We ran DFT (r2SCAN) on GdRu2SiC (Cmcm) and found that its formation energy is -0.66 eV atom⁻¹.
We ran DFT (r2SCAN) on NdNiRuSbAs (P4/nmm) and found that its V/N is 18.8 Å3/atom.
We ran DFT (r2SCAN) on Cs2Li3InO4 (P42/nnm) and found that its V/N is 16.1 Å3/atom.
We ran DFT (r2SCAN) on BaZn(CO3)2 (R-3) and found that its net magnetic moment μ is 0.00 μB per atom.
We ran DFT (PBEsol) on the cation-first Al4AsSb3-on-Ga3InSb4 heterojunction at a strain of +0% and found that its magnitude of the barrier strain is 2.92 %.
We ran DFT (r2SCAN) on the (001) surface of Pt5Si2 (I4/mmm) and found that its γ_surf is 1.54 J/m².
We ran DFT (r2SCAN) on Gd2RuPd (Fm-3m) and found that its maximum local magnetic moment is 7.10 μB, its saturation magnetic polarisation Js is 1.98 T, its magnitude of the spin polarization at the Fermi level is 15 % and its energy advantage of parallel spin alignment over the best alternative arrangement is 6 meV per magnetic atom.
We ran PBEsol on Si: silicon with 4 O added and 1 Si removed, structure 5922f3 and found that its energy change from the start is -0.85 eV.
We ran DFT (r2SCAN) on RaBaMgH6 (P3m1) and found that its formation energy is -0.54 eV atom⁻¹.
We ran DFT (r2SCAN) on NaSb(BO3)2 (R-3) (element: Na) and found that its binding energy Eb of the least strongly bound sodium atom is 6.11 eV, its deintercalation potential of the least strongly bound Na atom is 6.11 V, its V(pristine) − V(with one vacancy) for the most weakly bound Na atom is 3.9 Å^3 and its ΔM_tot of the cell on removal of one Na atom is 1 μB.
When Rb2SrBr4 (C2) is calculated with DFT (r2SCAN), the V/N is 35.6 Å3/atom.
We ran DFT (r2SCAN) on MgRhF5 (C2/c) and found that its density ρ is 4.33 g/cm^3 and its cohesion energy is 4.23 eV atom⁻¹.